Calculated properties

[RPA@r²SCAN] Sc₂NiAs [#38]: formation energy = -0.97 eV/atom